Calculated properties

According to r2SCAN+rVV10, Na3P (0001) [P63/mmc]/SnSe (010) [Cmcm], coincidence cell 2 has a work per unit area to separate the interface into two free surfaces of 0.569 J/m², a shortest nearest-neighbor distance across the interface of 2.58 Å and an interface dipole (ID) of -1.57 eV.

At the r2SCAN+rVV10 with HSE06 band edges level, the TbNiSb (110) [F-43m]/NaMgAs (001) [P4/nmm] heterojunction, coincidence cell 2 (remark: 4f levels left out) shows a valence band offset of TbNiSb with respect to NaMgAs of 0.760 eV and a conduction band offset of TbNiSb with respect to NaMgAs of -0.548 eV.

According to r2SCAN+rVV10, PtS (101) [P42/mmc]/CsPbF3 (100) [Pm-3m] has a work per unit area to separate the interface into two free surfaces of 0.632 J/m², a shortest nearest-neighbor distance across the interface of 2.13 Å and an interface dipole (ID) of 2.06 eV.

At the r2SCAN+rVV10 level, C2/c BiO2(100) on Pbcn MgNb2O6(100) shows a work per unit area to separate the interface into two free surfaces of 2.06 J/m², a shortest nearest-neighbor distance across the interface of 2.04 Å and an interface dipole (ID) of 0.349 eV.

At the r²SCAN level, RuW on amorphous Al2O3 (remark: a learned potential made the glass) shows a vacuum work function of the separated metal slab of 4.34 eV and a work of adhesion Wad for rigid separation of 2.15 J/m².

At the r2SCAN+rVV10 level, Fm-3m Al(111) on P213 PtAl(100), fit 4 shows a work per unit area to separate the interface into two free surfaces of 2.58 J/m², a shortest nearest-neighbor distance across the interface of 2.48 Å and a ΔΦ (Al relative to PtAl) of -0.393 eV.

At the r2SCAN+rVV10 level, NiSi (001) [Pnma]/InGaP2 (100) [P-4m2] [zincblende (110)] shows a shortest nearest-neighbor distance across the interface of 2.22 Å and an interface dipole (ID) of -0.242 eV.

According to r2SCAN+rVV10, W (100) [Pm-3n]/Ni (100) [Fm-3m] has a work per unit area to separate the interface into two free surfaces of 6.09 J/m², a shortest nearest-neighbor distance across the interface of 2.39 Å and a ΔΦ (W relative to Ni) of 0.199 eV.